V on InAs(110) was studied in r²SCAN, where its interface energy equals 0.18 J/m².
Within r²SCAN, Ti3Ir on InAlAs2(001) is found to have an interface energy of -0.25 J/m².
Within r²SCAN, Nb3In/3C-SiC(110) is found to have an interface energy of 1.43 J/m².
Within r²SCAN, WSi2 on ZnSe(110) is found to have an interface energy of 2.14 J/m².
TiB/Ge(111) was studied in r²SCAN, where its interface energy equals 1.27 J/m².
Within r²SCAN, La3Se4/CdSe(0001) is found to have an interface energy of 0.03 J/m².
Within r²SCAN, PdAs2 on SiGe(001) is found to have an interface energy of 0.80 J/m².
Within r²SCAN, Nb3Rh on SiGe(110) is found to have an interface energy of -0.19 J/m².
Within r²SCAN, NbIr/Si(001) is found to have an interface energy of 0.21 J/m².
V3Si/AlN(0001) was studied in r²SCAN, where its interface energy equals 1.52 J/m².
Within r²SCAN, Pt3Zn on Si(111) is found to have an interface energy of -1.65 J/m².
Ni2Si/Si(111), with As segregated at the interface was studied in r²SCAN, where its interface energy equals 0.60 J/m².
Within r²SCAN, Sm on β-Ga2O3(-201) is found to have an interface energy of -5.99 J/m².
RhIn/SiGe(001) was studied in r²SCAN, where its interface energy equals 0.12 J/m².
Within r²SCAN, Sn on diamond(001) is found to have an interface energy of 4.28 J/m².
PtSi on AlSb(001) was studied in r²SCAN, where its interface energy equals 0.28 J/m².
Within r²SCAN, ZrIr2/In2AsP(001) is found to have an interface energy of 0.51 J/m².
LaCu2 on CdTe(110) was studied in r²SCAN, where its interface energy equals -1.11 J/m².
TaAl3 on β-Ga2O3(100) was studied in r²SCAN, where its interface energy equals -2.63 J/m².
ZrB12/Si(111) was studied in r²SCAN, where its interface energy equals 1.35 J/m².
W/InGaAs2(110) was studied in r²SCAN, where its interface energy equals 1.83 J/m².
Within r²SCAN, Er3Si5 on Si(110), with segregated In is found to have an interface energy of 0.72 J/m².
Re3B/GaSb(110) was studied in r²SCAN, where its interface energy equals 1.67 J/m².
TiAl2/BAs(001) was studied in r²SCAN, where its interface energy equals 1.18 J/m².